{"formula": "the product complex of the gas-phase protolysis Cu(Me-amd) + HCl → CuCl + HMe-amd", "case": "singlet; HMe-amd: N,N'-dimethylacetamidine, Me-amd: N,N'-dimethylacetamidinate", "xc": "r2SCAN-D4//ωB97X-D3(BJ)", "remark": "not checked against measurements", "ΔH(298 K) relative to separated reactants [kJ/mol]": -291.4}
{"formula": "alpha-quartz SiO2", "sg": "P3221", "case": "P on Si's site next to interstitial F, charge +1, C1 symmetry", "xc": "PBEsol at r2SCAN's lattice", "average distance between the defect P atom and 4 neighboring O atoms [Å]": 1.537, "F-Si bond distance at the defect site [Å]": 1.673}
{"formula": "bare Ge(100) slab with p(2×2) dimer buckling", "case": "Si atom (in H2ISi; bonded to 2 H and I, and to Ge of the surface) of reacted SiH2I2 (split into H2ISi (on Ge) and I (on Ge)), adsorbed at an areal density of 0.78/nm²", "xc": "r2SCAN on r2SCAN+rVV10 geometries", "remark": "other products may be lower; less sure, as electrons probably drifted into a level that the hole pulls down", "Bader charge of Si with the core hole (hole charge included) [e]": 0.77, "adsorbate's uptake of Bader electrons in response to core ionisation (overstates the charge transfer)": 0.74}
{"formula": "second intermediate in the aqueous cleavage of the Si-N bond of Si(OH)3-NHSiH3 (a cluster model of silicon nitride) by water (helped by H2PO4⁻)", "case": "3 further explicit waters, etchant at 1 mol/L, associative path; at this point: adduct", "xc": "B3LYP-D4/C-PCM", "Si–N_LG distance (LG: leaving group) [Å]": 2.038}
{"formula": "H interstitial in 10:1:1 (In:Ga:Zn) amorphous In-Ga-Zn oxide", "case": "q = -1, d(H–In) = 1.76 Å, 2.13 Å, d_min(H···O) = 2.84 Å", "xc": "r2SCAN", "remark": "a learned potential made the glass; this method's wavenumbers just missed their lab check", "highest harmonic vibrational frequency of H [cm⁻¹]": 1624, "Bader charge of H [e]": -0.38}
{"formula": "Li3Tl", "sg": "Fm-3m", "case": "r2SCAN-relaxed structure", "xc": "LAK", "specific Sharvin conductance, (001) plane [×10¹⁵ S/m²]": 0.725, "specific Sharvin conductance, (110) plane [×10¹⁵ S/m²]": 0.719, "specific Sharvin conductance, (111) plane [×10¹⁵ S/m²]": 0.736}
{"formula": "gas-phase dissociation 1,2,4,5-C6H2F4 → C6H2F3 (SMILES Fc1[c]cc(F)c(F)c1) + F", "case": "parent molecule: 1,2,4,5-tetrafluorobenzene", "xc": "B2GP-PLYP-D3(BJ)//ωB97X-D3(BJ)", "remark": "not checked against measurements", "bond dissociation energy at 0 K [eV]": 5.31}
{"formula": "gaseous GaCl", "case": "name: gallium monochloride", "xc": "binary-encounter-Bethe (BEB) theory on Hartree-Fock orbitals with an ωB97M-V threshold", "σ_max (total electron-impact ionization) [Å²]": 6.51}
{"formula": "rutile TiO2", "sg": "P42/mnm", "case": "vacancy of O, charge 0, spin 1, about C1 symmetry, nucleus: O with 3 Ti at 1.88 to 2.03 Å, 2.03 Å from the atom with the most spin", "xc": "DD-PBE0 on HSE06 geometries", "¹⁷O Fermi contact term [MHz]": 2.64, "oxygen-17 anisotropic hyperfine constant b, defined by A∥ = a + 2b [MHz]": -1.23, "spin-up minus spin-down electron count in the atom's Voronoi cell [electrons]": 0.012}
{"formula": "a free-standing (110) film of 4 cation layers cut from monoclinic (P21/c) ZrO2", "case": "bare", "xc": "PBEsol on r2SCAN+rVV10 geometries", "remark": "not checked against measurements", "γ_surf (mean of both faces) [J/m²]": 1.31, "total energy relative to the bulk m-phase (P21/c) [meV per cation]": 787.3, "magnitude of the vacuum-level step across the film [eV]": 0.00}
{"formula": "clean Co(0001)", "case": "ordered monolayer of the thiol C2H6S (R-SH → RS* + ½ H2, R = ethyl)", "xc": "r2SCAN+rVV10 on rev-vdW-DF2 geometries", "remark": "not checked against measurements; a small difference, which magnifies errors", "ΔE_rxn per additional molecule for a coverage change from 3.81 to 4.76 nm⁻² (exothermic if negative) [eV]": -1.8, "ΔE_rxn per additional molecule for a coverage change from 4.76 to 5.44 nm⁻² (exothermic if negative) [eV]": -1.5}
{"formula": "2H-AlN", "case": "Au at an interstitial site, in the lowest-energy configuration along its migration path", "xc": "PBEsol", "remark": "not checked against measurements", "relaxation volume at charge +1, Fermi level at the top of the valence band [Å3]": 19.9, "relaxation volume ΔV_rel of the +1 charge state, Fermi energy at the conduction band edge [Å3]": 26.5}